At the PET-OMat-S (machine-learned potential) level, cubic Ti₂NbIn (Fm-3m, #225) shows a shear modulus (VRH average) of 35.04 GPa, an isotropic Young's modulus in the Voigt–Reuss–Hill (VRH) scheme of 95.88 GPa, a single-crystal elastic constant C11 of 152.9 GPa, a single-crystal elastic constant C12 of 105.1 GPa, a single-crystal elastic constant C44 of 45.33 GPa and a VRH Poisson's ratio of 0.368.

According to PET-MAD-S 1.6 (machine-learned potential), hexagonal Hf₄GaPC₂ (P-6m2, #187) has a shear modulus (VRH average) of 118.2 GPa, an isotropic Young's modulus in the Voigt–Reuss–Hill (VRH) scheme of 283.3 GPa, a single-crystal elastic constant C11 of 294.7 GPa, a single-crystal elastic constant C12 of 80.59 GPa, a single-crystal elastic constant C13 of 83.82 GPa and a single-crystal elastic constant C33 of 321.8 GPa.

According to SevenNet-l3i5 (machine-learned potential), Ti6SnSb2 (P-62m) (remark: doubtful: it relaxed to a cell whose proportions differ from the given one's by over 8%) has a shear modulus (VRH average) of 18.69 GPa, an isotropic Young's modulus in the Voigt–Reuss–Hill (VRH) scheme of 53.23 GPa, a single-crystal elastic constant C11 of 136.9 GPa, a single-crystal elastic constant C12 of 125.8 GPa, a single-crystal elastic constant C13 of 99.54 GPa and a single-crystal elastic constant C33 of 134.8 GPa.

According to PET-MAD-S 1.6 (machine-learned potential), AgGa3As2Te2 (P-4m2) has a shear modulus (VRH average) of 24.83 GPa, an isotropic Young's modulus in the Voigt–Reuss–Hill (VRH) scheme of 64.38 GPa, a single-crystal elastic constant C11 of 93.69 GPa, a single-crystal elastic constant C12 of 21.53 GPa, a single-crystal elastic constant C13 of 40.44 GPa and a single-crystal elastic constant C33 of 83.40 GPa.

According to MACE-MPA-0 (machine-learned potential), SnPbGe4S2Te4 (Cm) has a shear modulus (VRH average) of 12.69 GPa, an isotropic Young's modulus in the Voigt–Reuss–Hill (VRH) scheme of 33.64 GPa, a maximum zone-centre vibrational frequency of the computational cell of 212.0 cm^-1, a mixing energy relative to SnGe₂STe₂ and PbGe₂STe₂ in the P3m1 structure of -2.540 meV atom⁻¹, a VRH Poisson's ratio of 0.325 and a longitudinal wave velocity of the polycrystalline aggregate of 2.896 km/s.

According to MACE-MPA-0 (machine-learned potential), rhombohedral ScBi₂InO₆ (R3, #146) has a shear modulus (VRH average) of 37.07 GPa, an isotropic Young's modulus in the Voigt–Reuss–Hill (VRH) scheme of 96.90 GPa, a single-crystal elastic constant C11 of 163.8 GPa, a single-crystal elastic constant C12 of 87.79 GPa, a single-crystal elastic constant C13 of 39.63 GPa and a single-crystal elastic constant C33 of 118.1 GPa.

According to PET-MAD-S 1.6 (machine-learned potential), orthorhombic ZrAuAg₂ (Pmm2, #25) (remark: doubtful: it relaxed to a cell whose proportions differ from the given one's by over 8%) has a shear modulus (VRH average) of 35.59 GPa, an isotropic Young's modulus in the Voigt–Reuss–Hill (VRH) scheme of 96.11 GPa, a VRH Poisson's ratio of 0.350, a longitudinal wave velocity of the polycrystalline aggregate of 3.701 km/s, a transverse wave speed cT in a polycrystalline solid of 1.777 km/s and a Debye temperature from elastic constants of 224.7 K.

At the PET-OMat-S (machine-learned potential) level, tetragonal SrNiSn₂Si (I4mm, #107) shows a shear modulus (VRH average) of 30.55 GPa, an isotropic Young's modulus in the Voigt–Reuss–Hill (VRH) scheme of 79.29 GPa, a single-crystal elastic constant C11 of 97.72 GPa, a single-crystal elastic constant C12 of 48.26 GPa, a single-crystal elastic constant C13 of 47.27 GPa and a single-crystal elastic constant C33 of 106.5 GPa.

According to PET-OMat-S (machine-learned potential), monoclinic LaAlTe₂ (Pm, #6) has a shear modulus (VRH average) of 29.79 GPa, an isotropic Young's modulus in the Voigt–Reuss–Hill (VRH) scheme of 73.64 GPa, a VRH Poisson's ratio of 0.236, a longitudinal wave velocity of the polycrystalline aggregate of 3.818 km/s, a transverse wave speed cT in a polycrystalline solid of 2.244 km/s and a Debye temperature from elastic constants of 239.5 K.

According to rVV10, SnHfSSe3 (P3m1) has a shear modulus (VRH average) of 20.43 GPa, an isotropic Young's modulus in the Voigt–Reuss–Hill (VRH) scheme of 51.45 GPa, a single-crystal elastic constant C11 of 107.9 GPa, a single-crystal elastic constant C12 of 27.49 GPa and a single-crystal elastic constant C13 of 13.64 GPa.

At the MACE-MPA-0 (machine-learned potential) level, cubic TiPdCuGa (F-43m, #216) shows a shear modulus (VRH average) of 22.91 GPa, an isotropic Young's modulus in the Voigt–Reuss–Hill (VRH) scheme of 64.96 GPa, a single-crystal elastic constant C11 of 133.3 GPa, a single-crystal elastic constant C12 of 131.6 GPa, a single-crystal elastic constant C44 of 72.35 GPa and a VRH Poisson's ratio of 0.418.

At the SevenNet-l3i5 (machine-learned potential) level, tetragonal NbRh₂Hg (I4/mmm, #139) (remark: doubtful: it relaxed to a cell whose proportions differ from the given one's by over 8%) shows a shear modulus (VRH average) of 31.81 GPa, an isotropic Young's modulus in the Voigt–Reuss–Hill (VRH) scheme of 90.36 GPa, a single-crystal elastic constant C11 of 219.7 GPa, a single-crystal elastic constant C12 of 152.9 GPa, a single-crystal elastic constant C13 of 193.4 GPa and a single-crystal elastic constant C33 of 224.1 GPa.